With optB88-vdW//rev-vdW-DF2, we obtain for the reaction Ir(C2H4)2(Cp)* → Ir(C2H4)(Cp)* + C2H4* on Ir(211) precovered with 7.7 CO per nm² (slab area 1.82 × 10⁻¹⁴ cm² per cell) (remark: the same calculation in rev-vdW-DF2 missed its lab check on clean surfaces' barriers; the clean surface was searched harder than the layer; it binds differently on the clean surface; the clean surface's value is doubtful) an energy of the transition state less that on the clean surface, both relative to the gas of 2.68 eV.